First-principles data

crystal  symmetry  case  method  remark  result
Ni6CuAgSnPb11  Pm  -  rev-vdW-DF2  doubtful: it includes the strain energy of another functional's geometry  ΔE_f 0.10 eV per atom
Ca2PdAu  P4/mmm  neutral Au vacancy, 32-atom cell, from the pure elements  PET-OMAD-S (machine-learned potential)  -  formation enthalpy 1.30 eV
tantalum(IV) selenide (TaSe2)  R-3m  -  optB88-vdW  -  ΔE_f -0.78 eV per atom
Y3AlO  Pm-3m  Lu substituting for Y, 1 in 24  GGA-PBEsol  -  substitution energy 0.19 eV
Ag3Bi3GaS8  R-3m  neutral gallium antisite on the sulfur site (5-fold site), 30-atom cell, from the pure elements  r²SCAN  -  formation enthalpy 0.76 eV
SrCaRu4Ga10  C2/m  -  rVV10  doubtful: it includes the strain energy of another functional's geometry  ΔE_f -0.27 eV per atom
Pt2Ni5Ga2  C2/m  (001) surface, 11.0 Å film  HSE  -  density of states N(E) averaged over approximately E_F ± 0.2 eV 0.688 states/eV per atom
Au2InMg3  Pmc2_1  substitutional tin on the indium site, 1 in 4  GGA-PBEsol  -  substitution energy 0.05 eV
La5SiTe4  I4/m  -  r²SCAN  -  V/N 33.7 Å³/atom
Nb6Ti2Zr  C2/m  (001) facet, 14.0 Å film  r²SCAN  -  mean nearest-neighbour (NN) spacing 2.772 angstrom; separation of the film's two opposite outermost atomic planes 11.75 angstrom; shortest interatomic contact 2.736 angstrom
BaSn2Te3  P-1  -  GGA-PBEsol  -  ΔE_f -0.73 eV per atom
CdSn2Te3  I4/mmm  (100) facet, 8.8 Å film  HSE  doubtful: this k-mesh is coarse for a metal  E_vac − E_CBM 4.11 eV
Al2AuZr  -  (001) slab, about 13 Å thick (on the ordered crystal's own axes), with Ga for the outermost Al  r²SCAN  -  density of states N(E) averaged over approximately E_F ± 0.2 eV 0.585 states/eV per atom
Ru2GeSn  P4/mmm  (110) surface, 8.7 Å film  optB88-vdW  -  work function Φ 4.78 eV
MgO8Sb2SrZn  P3  -  GGA-PBEsol  doubtful  harmonic mean of the directional hole effective masses 5.859 mₑ
GaSc3Zn2  P-3m1  substitutional titanium on the scandium site (8-fold site), 1 in 18  OFR2  doubtful: it includes the strain energy of another functional's geometry  substitution energy 0.58 eV
Pt4S10Sn  P-1  substitutional rhodium on the platinum site (site 2 of 2), 1 in 8  GGA-PBEsol  doubtful: it includes the strain energy of another functional's geometry  substitution energy 0.20 eV
MoNi2Si3  Pmc2_1  -  PBEsol+SOC  -  density of states N(E) averaged over approximately E_F ± 0.4 eV 0.269 states/eV per atom
Al4Ge2La2Ni  I4/mmm  -  HSE  -  calculated energy gap 0.00 eV
Mg2O3V  C2/m  neutral vanadium antisite on the magnesium site, 48-atom cell  GGA-PBEsol  -  net spin magnetic moment per cell 1 Bohr magnetons; maximum site-projected spin moment 1.993 Bohr magnetons
ordered CdS0.25Se0.75  C2/m  -  GGA-PBEsol  -  density of states N(E) averaged over approximately E_F ± 0.2 eV 0.259 states/eV per atom
ClI2InPb  Cmcm  nanosheet, 1 layer  LDA  -  m_e* 0.46 mₑ
Pt3S2Se3Te  P3m1  neutral platinum antisite on the selenium site (site 2 of 3), 36-atom cell  optB88-vdW  -  density of states N(E) averaged over approximately E_F ± 0.4 eV 0.242 states/eV per atom
BaCaGaIr  R3m  neutral calcium antisite on the barium site, 28-atom cell  GGA-PBEsol  -  density of states N(E) averaged over approximately E_F ± 0.4 eV 0.786 states/eV per atom
MgPb3S2Se2  R3m  (11-20) facet, 4.1 Å film  HISS+SOC  -  calculated energy gap 2.75 eV
CaCl6In2Pb  R3  -  r²SCAN  -  unit-cell edge length a 7.704 angstrom; c lattice constant 18.61 angstrom
AlAs2In5P4  Pm  substitutional selenium on the phosphorus site (site 3 of 4), 1 in 16  HSE  doubtful  substitution energy 0.55 eV
C2TiV2  R-3m  (11-20) facet, 8.8 Å film  GGA-PBEsol  -  calculated energy gap 0.00 eV
CrTi2TaN4  P2/m  -  r2SCAN-L  -  net spin moment 0.25 Bohr magnetons per atom
Ruddlesden-Popper Al2Gd2O7Sr  -  neutral vacancy on the oxygen sublattice (site 2 of 3), 48-atom cell, from the pure elements  GGA-PBEsol  -  formation enthalpy 6.14 eV
B2 RhAl  Pm-3m  -  PBEsol+DMFT  -  largest screened d-shell local moment in the paramagnetic phase 0.043 Bohr magnetons; largest instantaneous d-shell magnetic moment 1.119 Bohr magnetons; ratio of the quasiparticle effective mass to the band mass 1.071
chalcopyrite BCuSe2  -  -  GGA-PBEsol  -  ΔE_f -0.13 eV per atom